First-principles data

When the reaction Ru(tmm)(CO)3 → Ru(tmm)(CO)2* + CO* (Ru(tmm)(CO)3 = tricarbonyl(trimethylenemethane)ruthenium) at a full inhibitor layer of dichlorodimethylsilane (bound by SiMe2Cl2 → SiC2H5Cl2* + ½ H2; 2.5 per nm²), less one molecule per cell, on bare Ru(0001) (1.57 nm² cell) is calculated with optB88-vdW//r2SCAN+rVV10 (remark: not checked against measurements; the inhibitors move aside, over an unknown barrier), the transition-state energy (relative to the separated reactants) is -3.48 eV, the shift of the transition-state energy by the inhibitor (inhibited less uninhibited surface, each at its best site) is -0.33 eV and the reaction energy (from the separated reactants to the adsorbed products) is -3.55 eV. When the reaction MoOF3* + H2 → MoHOF2* + HF on O-MoOF3*-bearing amorphous MoO3 surface (4.1 OH per nm², representing native MoOx) formed by O-H* + MoOF4 → O-MoOF3* + HF (supercell area 1.46 nm², p_gas = 10 Pa) is calculated with transition-state theory on ωB97M-V//r2SCAN+rVV10 (remark: not checked against measurements; from a constrained structure, not a true saddle; one patch of a glass that a learned potential made; the precursor's own reaction is doubtful; with estimated vibrations), the log10 of the net rate per site in s⁻¹, ignoring competing reactions (150 °C) is -13.9, the log10 of the net rate per site in s⁻¹, ignoring competing reactions (250 °C) is -10.5, the log10 of the net rate per site in s⁻¹, ignoring competing reactions (350 °C) is -8.2 and the log10 of the net rate per site in s⁻¹, ignoring competing reactions (450 °C) is -6.5. When the reaction Ru(PhEt)(Et-chd·H)* + H2 → Ru(Et-chd·H)(H2)* + PhEt (with further changes of bonds, with the co-reactant's H-H bond parted) on hydroxylated monoclinic ZrO2(-111), with 4.5 bridging OH per nm², carrying the product of O-H* + Ru(PhEt)(Et-chd) → O-Ru(PhEt)(Et-chd·H)* (1.33 nm² cell) is calculated with optB88-vdW//r2SCAN+rVV10 (remark: not checked against measurements; a lower path may exist; an unconfirmed saddle; other bonds change too; the saddle may be that of another motion), the activation barrier (from the adsorbed state) is 1.29 eV and the transition-state energy (relative to the separated reactants) is 1.07 eV. When the reaction Ru(acac)3 → C15H20O6Ru* + H* (by C-H scission; Ru(acac)3 = tris(acetylacetonato)ruthenium) on bare (110) face of tungsten (A = 1.48 nm² per cell) is calculated with RPBE//r2SCAN+rVV10 (remark: not checked against measurements), the reaction energy (from the separated reactants to the adsorbed products, with the surface annealed) is -1.20 eV. When the reaction MoF5* + H2 → MoHF4* + HF on Cu2O(100) (5.6 bridging OH/nm², a model of copper's native oxide) after O-H* + MoF6 → O-MoF5* + HF, with its product in place (A = 1.43 nm² per cell) is calculated with r2SCAN+rVV10 (remark: not checked against measurements; other bonds change too; the precursor's own reaction is doubtful), the reaction energy (from the separated reactants to the separated products) is 1.62 eV and the desorption energy of the gaseous product is 0.73 eV. We ran transition-state theory on HSE06-D3(BJ)//r2SCAN+rVV10 on acetone adsorbed on amorphous HfO2 with 6.7 OH/nm² (A = 1.19 nm² per cell) (remark: not checked against measurements; one patch of a glass that a learned potential made) and found that its Arrhenius activation energy of molecular desorption (250 °C) is 0.97 eV, its log10 of the rate constant of molecular desorption in s⁻¹ (150 °C) is 5.6, its log10 of the rate constant of molecular desorption in s⁻¹ (250 °C) is 7.8, its log10 of the rate constant of molecular desorption in s⁻¹ (350 °C) is 9.3 and its log10 of the rate constant of molecular desorption in s⁻¹ (450 °C) is 10.4. We ran transition-state theory on rev-vdW-DF2//r2SCAN+rVV10 on H2 adsorbed on amorphous WO3 with 4.1 OH per nm² (a model of tungsten's native oxide), carrying the product of O-H* + Mo(MeCp)(CO)2(NO) → O-Mo(CO)2(NO)* + MeCpH (A = 1.46 nm² per cell) (remark: not checked against measurements; includes a rearrangement of the surface; one patch of a glass that a learned potential made; the precursor's own reaction is doubtful) and found that its log10 of the rate constant of molecular desorption in s⁻¹ (150 °C) is 11.7, its log10 of the rate constant of molecular desorption in s⁻¹ (250 °C) is 12.3, its log10 of the rate constant of molecular desorption in s⁻¹ (350 °C) is 12.8 and its log10 of the rate constant of molecular desorption in s⁻¹ (450 °C) is 13.1. We ran transition-state theory on rev-vdW-DF2//r2SCAN+rVV10 on tricarbonyl(trimethylenemethane)ruthenium adsorbed on a full inhibitor layer of octylphosphonic acid (bound by OctPO3H2 + OH* → PC8H18O3* + H2O; 4.1 per nm²), less one molecule per cell, on amorphous SiO2 with 4.1 OH/nm² (supercell area 1.45 nm², p_gas = 10 Pa) (remark: not checked against measurements; one patch of a glass that a learned potential made; the reference layer relaxed to a lower form; the slab has a lower form; with estimated vibrations) and found that its log10 of the equilibrium fractional coverage by the intact molecule, ignoring reactions (250 °C) is -9.5. When MoO2Cl2 adsorbed on a full inhibitor layer of acetic acid (bound by AcOH → C2H3O2* + ½ H2; 5.2 per nm²), less one molecule per cell, on clean distorted cubic-phase TaN(100) (A = 1.54 nm² per cell) is calculated with transition-state theory on rev-vdW-DF2//r2SCAN+rVV10 (remark: not checked against measurements; its electronic state is in doubt; the ideal slab's distortion is peculiar to this cell; with estimated vibrations), the Arrhenius activation energy of molecular desorption (400 °C) is 3.51 eV, the log10 of the rate constant of molecular desorption in s⁻¹ (250 °C) is -14.1, the log10 of the rate constant of molecular desorption in s⁻¹ (400 °C) is -6.5 and the log10 of the rate constant of molecular desorption in s⁻¹ (550 °C) is -1.7. When the reaction [C4H9S]* + Ru(acac)2(CO)2 → [C4H9S]Ru(acac)2(CO)* + CO (Ru(acac)2(CO)2 = bis(acetylacetonato)dicarbonylruthenium) at a full inhibitor layer of butanethiol (bound by BuSH → C4H9S* + ½ H2; 5.6 per nm²) on clean TiN(100) (supercell area 1.78 nm², p_gas = 10 Pa) is calculated with transition-state theory on optB88-vdW//r2SCAN+rVV10 (remark: not checked against measurements; from a constrained structure, not a true saddle; the reference layer relaxed to a lower form; with estimated vibrations), the log10 of the rate constant of the reaction from the adsorbed state in s⁻¹ (250 °C) is -53.3. We ran r2SCAN+rVV10 on the reaction [C4H9S]* + Ru(tmm)(CO)3 → [C4H9S]Ru(tmm)(CO)2* + CO (Ru(tmm)(CO)3 = tricarbonyl(trimethylenemethane)ruthenium) at a full inhibitor layer of butanethiol (bound by BuSH → C4H9S* + H*; 2.5 per nm²), less one molecule per cell, on clean TiC(100) (A = 1.21 nm² per cell) and found that its Bader charge of the reacting S atom at the transition state is -0.15 e, its Bader charge of the reacting Ru atom at the transition state is 0.84 e and its Bader charge of the reacting C atom at the transition state is 0.37 e. We ran transition-state theory on rev-vdW-DF2//r2SCAN+rVV10 on Si3H8 adsorbed on Si(110) at 1 ML H coverage (one H on every top-layer Si) (supercell area 1.25 nm², p_gas = 10 Pa) (remark: not checked against measurements) and found that its log10 of the equilibrium fractional coverage by the intact molecule, ignoring reactions (250 °C) is -9.4.